First-principles data

Ga₂InAl₅P₆As₂ (P1) was studied in r2SCAN+rVV10, where its harmonic average of the effective mass of holes over crystal directions equals 0.341 m_0.

A neutral C-site vacancy (site 1 of 5) in SnSi₄C₅ (R3m) (40 atoms per supercell, pure elements as reference) was studied in MACE-MPA-0 (machine-learned potential), where its defect formation energy equals 3.09 eV.

The (010) surface of ZnCdTe₂ (Cm) (film thickness 4.4 Å) was studied in r2SCAN, where its calculated E_g (direct) equals 2.567 eV.

Within PBEsol, the (112̄0) surface of MgBaC₂O₆ (R3̄m) (film thickness 5.0 Å) is found to have a calculated E_g (direct) of 4.076 eV.

The (100) surface of Ti₂CaSrO₆ (I4̄2m) (film thickness 10.8 Å) was studied in PBEsol, where its ionization potential (IP) equals 6.32 eV.

The (101̄0) surface of NiCo (R3̄m) (film thickness 5.6 Å) was studied in WC (remark: doubtful), where its total magnetic moment per atom equals 1.24 μ_B/atom.

Within r2SCAN, a (100) film of AgIn (about 7 Å thick (on the ordered crystal's own axes), with Sn for the outermost In) is found to have a mean density of states in a window of roughly ±0.2 eV centred on E_F of 0.545 states/eV per atom.

Within LDA, the (11-20) surface of FeNiSi4 (R-3m) (5.7 Å film) (remark: doubtful) is found to have a work function φ of 4.98 eV.